First-principles data

| formula | symmetry | case | theory | result |
|---|---|---|---|---|
| SiO2 | P1 | Nb substituting for Si (site 2 of 4), 1 in 16 | GGA-PBEsol | substitution energy 2.78 eV |
| orthorhombic Si1 Te1 | Cmc2₁ | - | r2SCAN+D3(BJ) | shear modulus (Hill average) 18.35 GPa; Young's modulus (Hill average) 45.07 GPa; Poisson's ratio (Hill average) 0.228 |